ruthenium at the Σ13 (510) symmetric tilt boundary about the [001] axis in fcc copper, segregant areal density 1.02 nm^-2
functional: RPBE
remark: the same calculation in r2SCAN missed its lab check
segregation energy from its most stable site in bulk Cu (negative if bound) (most stable site): -0.01 eV